perovskite BaTiO₃ with 1 K at Ba sites and 1 Ta at Ti sites among 8 formula units, single stress-free SQS cell, Cm / r2SCAN+rVV10 (remark: not checked against measurements) / average distance from Ta to its bonded neighbors: 1.994 Å / minimum bond length around Ta: 1.961 Å / effective CN of Ta atoms: 6 / maximum Ta displacement from the ideal position: 0.08 Å / maximum O displacement from the ideal position: 0.05 Å